HSE06 gives As4 Ga2 Sr3 (C2/m) a calculated band gap of 0.1 eV.

r2SCAN gives Ca1 Ge2 La1 Pt1 (C2/m) an average partial charge on calcium by Bader partitioning of 1.38 e, an average partial charge on lanthanum by Bader partitioning of 1.61 e, an average partial charge on platinum by Bader partitioning of -1.37 e and an average partial charge on germanium by Bader partitioning of -0.81 e.

r2SCAN shifted to the HSE06 gap predicts that La2 O4 (C2/m) has an energy at which direct absorption first reaches 1 per micrometre of 4.71 eV, a calculated offset of the absorption onset above the band gap of 0.19 eV, an energy at which direct absorption first reaches 10 per micrometre of 6.17 eV, a direct absorption coefficient at 589 nm of 0.00 per μm and a limiting efficiency of a 0.5-micrometre-thick solar cell based on the direct absorption spectrum of 0.0 %.

r2SCAN gives Au2 La1 Pd1 Zn2 (Cmmm) an average partial charge on lanthanum by Bader partitioning of 1.64 e, an average partial charge on palladium by Bader partitioning of -0.55 e, an average partial charge on gold by Bader partitioning of -0.80 e and an average partial charge on zinc by Bader partitioning of 0.25 e.

r2SCAN gives B2 Mn1 Rh5 (Immm) a closest Rh–B contact distance of 2.12 angstrom and a closest Mn–Rh contact distance of 2.77 angstrom.

r2SCAN gives antiperovskite Mn4N (Pm-3m) an unscreened plasma frequency of 3.24 eV, a root-mean-square Fermi velocity of 3.36 ×10⁵ m/s, a resistivity–mean free path product (ρλ) of 16.7 ×10⁻¹⁶ Ω m² and a transport spin polarization of 14 %.

r2SCAN gives Al2 Cu3 La1 (Cmmm) a 5d-projected electron count per La site in the occupied bands of 2.5, a centroid of the occupied La 5d PDOS (EF = 0) of -2.27 eV, a 4f-projected electron count per La site in the occupied bands of 0.2, a centroid of the occupied La 4f PDOS (EF = 0) of -1.95 eV, a 3d-projected electron count per Cu site in the occupied bands of 9.7 and a centroid of the occupied Cu 3d PDOS (EF = 0) of -3.25 eV.

r2SCAN+U predicts that Na3LiCrSbO6 (C2) has a θCW of -19 K.

HSE06 predicts that Cs1 N3 O11 U1 (R3̄c) has a calculated band gap of 5.0 eV.

r2SCAN predicts that Mg1 Ru6 Si5 (Immm) has an average volume per atom of 13 Å³ per atom.

r2SCAN gives Be1 Zr1 (Cmcm) a D(EF) of 0.72 per eV per atom.

r2SCAN gives Au1 Tm1 (Cmcm) a D(EF) of 0.67 per eV per atom.